{"compound": "orthorhombic GeSc2Se2Te2(010) surface", "space_group": "Imm2, No. 44", "system": "8.5 Å slab", "method": "PBEsol", "mean distance to the nearest neighbour [Å]": 2.657, "distance between the film's outermost nuclei [Å]": 6.244, "shortest distance between two atoms [Å]": 2.580}